First-principles data

Calculations on Sn3Pb4Si3 (Cm) with DFT-PBEsol yield a mean atomic volume of 31.7 Å³ per atom. With DFT-PBEsol, we obtain for CoCuGe2 (Pmn21) (remark: doubtful: it includes the strain energy of another functional's geometry) an E_f of -0.10 eV per atom. Calculations on Pb3HfZrTiO9 (P3m1) (-1% isotropic strain within the (0001) plane) with PET-MAD-S 1.6 (machine-learned potential) yield an E(ε) − E(0) of 2.503 meV atom⁻¹ and an average in-plane normal stress (+ tensile, − compressive) of -2.950 GPa. With DFT-PBE, we obtain for TiSi2O6 (C2) (pressurized to 2.5 GPa) a lattice constant a of 9.215 Å, a unit-cell edge length b of 4.857 Å, a c-axis length of 5.585 Å, a D_calc of 2.658 g/cm3, a mean distance to the closest neighbouring atom of 1.649 Å and a shortest O–X distance (X in the first shell) of 1.626 Å.